Crystal; Case; Functional; Remark; Result
hafnon (HfSiO4); La_{Hf}–v_{O} complex, charge +1, atom: Si with 4 O at 1.60 to 1.75 Å, 2.5 Å from the defect; PBEsol ΔSCF on r²SCAN geometries; "such values missed their lab check; the frozen core may make Si's shifts 10 to 20% too large"; EB(Si 2p) − EB(Si 2p, perfect crystal) 0.70 eV
Si(111)–SiO2 interface; "Si atom (bonded to 3 O at 1.62 to 1.65 Å and 1 Si at 2.33 Å; 1.5 Å from the defect's centre; 1.7 Å into the amorphous SiO2 from the interface) at an O vacancy (charge 0; 2.5 Å into the amorphous SiO2 from the interface) in a stack"; HSE06 ΔSCF; "atoms' shifts narrowly missed their lab check; one small model of the interface; the frozen core made Si's shifts 12% too large in test molecules; includes this model's interface dipole"; Si 2p core-level shift relative to the mean binding energy inside defect-free Si 2.68 eV
SiO2/Si0.75Ge0.25(001) stack with the Si0.75Ge0.25 coherently strained to silicon; "Si atom (bonded to 4 O at 1.61 to 1.63 Å; 5.2 Å from the defect's centre; 1.4 Å into the amorphous SiO2 from the interface) at interstitial H (charge 0; spin moment 1 μB; 0.9 Å into the amorphous SiO2 from the interface) in a stack"; r²SCAN ΔSCF on HSE06 geometries; "atoms' shifts narrowly missed their lab check; one small model of the interface; the alloy is an ordered stand-in; the mean of any spin-split line; the frozen core made Si's shifts 12% too large in test molecules; includes this model's interface dipole"; Si 2p binding energy minus its average over interior sites of the Si0.75Ge0.25 without the defect 3.81 eV
SiO2-covered 4H-SiC(1-100); "Si atom (bonded to 3 O at 1.65 to 1.72 Å; 1.5 Å from the defect's centre; 5.5 Å into the amorphous SiO2 from the interface) at an O vacancy (charge 0; 4.6 Å into the amorphous SiO2 from the interface) in a stack"; HSE06 ΔSCF; "atoms' shifts narrowly missed their lab check; one small model of the interface; the frozen core made Si's shifts 12% too large in test molecules"; Si 2p CLS vs. the same atom with the defect absent -0.94 eV
Si4O5N2 on Si(001); "Si atom (bonded to 1 H at 1.50 Å and 3 Si at 2.32 to 2.36 Å; 4.6 Å from the defect's centre; 0.9 Å into the Si from the interface) at interstitial H (charge +1; 1.3 Å into the Si from the interface) in a stack"; r²SCAN ΔSCF on HSE06 geometries; "atoms' shifts narrowly missed their lab check; one small model of the interface; the frozen core made Si's shifts 12% too large in test molecules"; Si 2p CLS vs. the same atom with the defect absent 0.30 eV
a-SiO2/a-InGaZnO4 stack (model 2); "Si atom (bonded to 4 O at 1.61 to 1.64 Å; 6.1 Å from the defect's centre; 1.1 Å into the amorphous SiO2 from the interface) at an O vacancy with added H (charge +3; 0.6 Å into the amorphous InGaZnO4 from the interface) in a stack"; HSE06 ΔSCF; "atoms' shifts narrowly missed their lab check; one small model of the interface; includes a wider rearrangement of the stack; atoms move off their sites; the passivant doesn't stay bonded at the defect; the frozen core made Si's shifts 12% too large in test molecules"; core-level shift (CLS) of Si 2p from its mean binding energy inside the pristine (defect-free) amorphous SiO2 0.73 eV
HfO2/SiO2 gate stack on Si0.75Ge0.25(001) biaxially strained to Si; "Si atom (bonded to 1 O at 1.66 Å and 3 Si at 2.38 to 2.47 Å; 2.0 Å from the defect's centre; 0.4 Å into the Si0.75Ge0.25 from the Si0.75Ge0.25/SiO2 interface at the channel's upper face) at an O vacancy with added F (charge -1; 0.6 Å into the amorphous SiO2 from the Si0.75Ge0.25/SiO2 interface at the channel's upper face) in a stack"; r²SCAN ΔSCF on HSE06 geometries; "atoms' shifts narrowly missed their lab check; one small model of the interface; the alloy is an ordered stand-in; the frozen core made Si's shifts 12% too large in test molecules"; Si 2p CLS vs. the same atom with the defect absent -1.25 eV